the reaction WHBr* → WH* + Br* on W(110) / harmonic transition-state theory on optB88-vdW//rev-vdW-DF2 (remark: the same calculation in rev-vdW-DF2 missed its lab check on barriers) / log10 of the forward rate constant in s⁻¹ (200 °C) 7.9 / log10 of the forward rate constant in s⁻¹ (300 °C) 8.7 / log10 of the forward rate constant in s⁻¹ (400 °C) 9.3 / log10 of the backward rate constant in s⁻¹ (300 °C, per site at unit coverages) 11.2